Computed values

monoclinic ordered MoSeTe₀.₂₅S₀.₇₅ in No. 8, +1% axial strain in the [100] direction | PET-OMAD-S+D3(BJ) (machine-learned potential) | volume 18.5 Å³/atom
α-WB in I41/amd | revTPSS | calculated band gap 0.00 eV; vs observed: band gap 0 eV (a metal, no gap)
tetragonal niobium manganese silicide (Nb₄MnSi) in No. 124 | DFT-PBE | lattice constant a 6.240 Å | lattice constant c 5.094 Å
tetragonal intermetallic Ni₂CuAl₃ in No. 99, +2.4% axial strain along [001] at fixed cross-section | MACE-MPA-0 (machine-learned potential) | energy relative to the unstrained cell 4.598 meV/atom | uniaxial stress, positive in tension 4.648 GPa
cubic zirconium sulfide (ZrS₂) in No. 225 | PBE+D3(BJ) | mean Fermi velocity 3.337 10⁵ m/s
cubic ordered PbHf₀.₅Ti₀.₅O₃ in No. 225 | DFT-PBEsol (remark: doubtful) | mean electron effective mass 0.76 m_e
Cs2NaYCl6 in Fm-3m | DFT-PBEsol | Poisson's ratio (Hill average) 0.269 | longitudinal speed of sound in a polycrystal 3.375 km/s | transverse speed of sound in a polycrystal 1.898 km/s | elastic Debye temperature 202.1 K
YLuScAlO6 in R3 | mBJ | calculated band gap 5.51 eV
rhombohedral intermetallic TiMo in No. 166, pressurized to 3 GPa | DFT-PBE | volume 16.1 Å³/atom
CuAl3 in P4/mmm | DFT-PBE (remark: without LO-TO splitting) | highest zone-center phonon frequency 280 cm-1
tetragonal calcium magnesium titanium phosphide (CaMgTi₂P₄) in No. 123 | WC (remark: doubtful: it includes the strain energy of another functional's geometry) | formation energy -0.78 eV/atom
tetragonal sodium strontium tantalum oxide (NaSr₂Ta₃O₁₀) in No. 123 | SevenNet-l3i5+D3(BJ) (machine-learned potential) | volume 14.7 Å³/atom